N substituting for C (next to 2 Mo and 4 Ti) in TiMoC (space group I-4m2) (25% N) was studied in SCAN, where its N(E) within ~0.4 eV of EF equals 0.626 states/eV per atom.

The (11-20) surface of Zn2SSe (space group P3m1) (5.8 Å film) was studied in GGA-PBEsol, where its ionization energy equals 6.07 eV.

A neutral Pd-on-Ti antisite defect (PdTi) in PdTiSi2 (space group Pmn21) (32-atom supercell, elemental reference states) was studied in r²SCAN (remark: doubtful: it includes the strain energy of another functional's geometry), where its formation energy E_f equals 1.35 eV.

Sr2NI (space group R-3m) was studied in HSE, where its calculated direct gap Eg,dir equals 2.898 eV.

Within GGA-PBE, ZrCaO3(11-20) surface (space group P3m1) (3.5 Å thick film) is found to have an ionization energy of 5.35 eV.

LiNH2O3 (space group P21/c) was studied in rev-vdW-DF2 (remark: doubtful), where its directionally averaged hole effective mass (harmonic mean) equals 6.388 m_e.

Within PW91, As at the Se position (AsSe) in a sheet of ordered GeS1.5Se0.5 (site fraction 1/6) (remark: doubtful: it includes the strain energy of another functional's geometry) is found to have a substitution energy E_sub of 0.98 eV.

W3MoSe6Te2 (space group Pm) was studied in PET-OMat-S+D3(BJ) (machine-learned potential), where its heat of formation equals -0.46 eV atom⁻¹.

YLaO2I2 (space group Imma) was studied in DFT-LDA, where its average volume per atom equals 23.5 A^3/atom.

Within PBE+D3(BJ), an atomically thin sheet of ordered Hf0.75Zr0.25S2 (space group P-3m1) (number of layers: 1) is found to have an electron affinity (EA) of 5.20 eV.

Tl2Ga2SeTe3 (space group Pma2) was studied in r²SCAN, where its directionally averaged hole effective mass (harmonic mean) equals 0.402 m_e.

CuAgF4 (space group P21/c) was studied in PBE+D3(BJ), where its heat of formation equals -1.24 eV atom⁻¹.